When wurtzite-structure ZnS with 25% of its cation sites occupied by Mg (fully relaxed, single Zn36Mg12S48 SQS) is calculated with HSE06 hybrid DFT (remark: not checked against measurements), the piezoelectrically stiffened longitudinal sound velocity along the c axis is 6.01 km s⁻¹.
We ran r2SCAN meta-GGA on wurtzite ZnS with Ca on 33.3% of the cation sites (stress-free, one quasi-random Zn32Ca16S48 cell) (remark: not checked against measurements) and found that its piezoelectrically stiffened longitudinal sound velocity along the c axis is 4.83 km s⁻¹.